Computed values

crystal, space group, functional, result
Te2Br, Pnma, r2SCAN+rVV10, electron mass (along b) 0.22 m_e; electron mass (along c) 0.89 m_e; electron mass (along a) 2.3 m_e
NaCu2SbCl6, R-3, r2SCAN+rVV10, electron mass (in the ab plane) 0.62 m_e; electron mass (along c) 6.7 m_e
HfO8Zr3, P1, r2SCAN meta-GGA, electron mass (at 14° from b) 2.1 m_e; electron mass (at 44° from a) 3.2 m_e; electron mass (at 46° from the normal to the bc plane) 4.2 m_e
Br4FrTl3, Cmmm, r2SCAN+rVV10, electron mass (along c) 0.31 m_e; electron mass (along a) 0.32 m_e; electron mass (along b) 1.6 m_e